Calculated properties

Compound; Space group; System; Method; Remark; Result
W3MoSe3Te5; No. 8; neutral Te vacancy (V_Te) (site 2 of 5), 24-atom cell, from the pure elements; DFT-HSE06; doubtful: it includes the strain energy of another functional's geometry; formation energy 2.81 eV
YZn2Al2; No. 139; Al-site Ga (Ga_Al), 1 in 10; DFT-r2SCAN; -; substitutional energy -0.02 eV
NbWS3Se; No. 11; 2D form, 2 layers; r2SCAN+rVV10+SOC; -; DOS near EF (about ±0.2 eV) 0.405 states/eV per atom
LaYAsSb; R3m; neutral Y-on-La antisite, 28-atom cell, from the pure elements; DFT-PBEsol; -; formation energy 0.09 eV
Hf12Te3S; No. 1; -; optPBE-vdW; -; "DOS near EF (about ±0.4 eV) 0.704 states/eV per atom; mixing energy relative to Hf3Te and Hf3S in the I-4 structure 18.94 meV per atom"
BaAu2Sn; No. 194; -; DFT-PBEsol; -; "DOS near EF (about ±0.4 eV) 0.505 states/eV per atom; polycrystalline shear modulus in the Voigt-Reuss-Hill approximation 19.85 GPa; E_VRH 52.85 GPa; elastic stiffness coefficient c11 91.20 GPa; elastic stiffness coefficient c12 48.67 GPa; elastic stiffness coefficient c13 35.29 GPa"
half-Heusler HfPtPb; F-43m; -; PET-MAD-S 1.6 (machine-learned potential); -; "longitudinal acoustic velocity (polycrystalline average) 3.582 km s⁻¹; transverse wave speed cT in a polycrystalline solid 1.737 km s⁻¹; elastic Debye temperature θD 206.8 K"
YbAuIn; No. 189; (10-10) surface, 6.7 Å film; DFT-PBEsol; -; E_vac − EF 3.19 eV
Ti2Rh3Cu; No. 164; (10-10) surface, 11.1 Å film; r2SCAN+SOC; -; theoretical bandgap energy 0.00 eV
ZrF4 (zirconium(IV) fluoride); No. 68; 2D form, 1 layer; r2SCAN+D3(BJ)-ATM; -; cleavage energy Ecl 0.19 J m⁻²
Ni2CuAl4; No. 160; neutral Al vacancy (V_Al) (site 1 of 4), 28-atom cell, from the pure elements; DFT-r2SCAN; -; formation energy 1.74 eV
Ni2AgIn2; No. 164; -; DFT-HSE06; -; theoretical bandgap energy 0.00 eV
AlBAs2; No. 160; neutral As on the Al site (As_Al) (site 2 of 2), 72-atom cell, from the pure elements; PBEsol+D3; doubtful: it includes the strain energy of another functional's geometry; formation energy 2.03 eV
SrZnO2 (strontium zincate); No. 62; (100) surface, 14.5 Å film; DFT-HSE06; doubtful: the cells may differ in a second way, such as a distortion that only some of them made, so their differences needn't come from the stated change; surface energy per unit area 1.13 J m⁻²
TiPd2Sn; -; (100) thin film, about 8 Å thick ({110} on the underlying tetragonal axes), with Pt for the outermost Pd; DFT-PBEsol; -; E_vac − EF 4.49 eV
HfPd9Sn2; No. 123; neutral Pd vacancy (V_Pd) (site 3 of 4), 24-atom cell; MS1; -; DOS near EF (about ±0.4 eV) 0.287 states/eV per atom
CaRu2Ga3; No. 63; (110) surface, 18.1 Å film; DFT-r2SCAN; -; E_vac − EF 3.84 eV
FeIr2; No. 12; -; HSE12s; not the ground state; "DOS near EF (about ±0.2 eV) 0.436 states/eV per atom; spin polarization near the Fermi level -13.08 %; maximum local spin moment 3.773 μ_B"
InAlO3; No. 146; Al-site Zn (Zn_Al) (site 2 of 2), 1 in 8; DFT-PBEsol; -; substitutional energy 5.73 eV
SrAl2Te4; No. 97; (100) surface, 12.3 Å film; DFT-r2SCAN; -; VBM depth below vacuum 5.81 eV
NpO2F2 (neptunyl difluoride); No. 166; 2D form, 3 layers; MS0; -; E_vac − E_CBM 7.10 eV
HgBr2 (mercury dibromide); No. 164; neutral Cu interstitial (Cu_i), 27-atom cell; HSE06+D3(BJ); doubtful; net spin magnetisation per cell 1 μ_B
Sr3FeCu2O9; No. 147; neutral Sr vacancy (V_Sr) (site 2 of 2), 45-atom cell; DFT-PBEsol; -; "DOS near EF (about ±0.4 eV) 0.668 states/eV per atom; spin polarization near the Fermi level -13.08 %; net spin magnetisation per cell 11.96 μ_B; maximum local spin moment 2.103 μ_B"
MoRh2Zn; No. 123; neutral Mo on the Zn site (Mo_Zn), 32-atom cell, from the pure elements; DFT-PBEsol; -; formation energy 1.04 eV
MoIrAl; No. 74; (100) surface, 13.7 Å film; DFT-HSE06; -; DOS near EF (about ±0.2 eV) 0.456 states/eV per atom
K2NaIrCl6; No. 87; Cl-site S (S_Cl) (2-fold site), 1 in 18; DFT-PBEsol; -; "net spin magnetisation per cell 1.001 μ_B; maximum local spin moment 0.321 μ_B"
Zn2OSe; No. 122; (110) surface, 5.4 Å film; DFT-r2SCAN; -; surface energy per unit area 0.58 J m⁻²
Nb5Se4; I4/m; Au substituting for Nb (12-fold site), 1 in 15; DFT-PBEsol; -; DOS near EF (about ±0.4 eV) 0.542 states/eV per atom
PtGeS2Se; No. 12; neutral Ge on the Se site (Ge_Se), 30-atom cell, from the pure elements; PET-OMat-S (machine-learned potential); doubtful: it includes the strain energy of another functional's geometry; formation energy 1.44 eV
VHfTaC3; No. 107; (100) surface, 9.4 Å film; DFT-r2SCAN; -; theoretical bandgap energy 0.00 eV
HfRh3Ge2; No. 194; neutral Rh vacancy (V_Rh) (14-fold site), 36-atom cell; r2SCAN+D3(BJ); -; DOS near EF (about ±0.4 eV) 0.376 states/eV per atom
La6In2N; Fm-3m; -; r2SCAN+SOC; -; volume per atom 30.4 Å^3/atom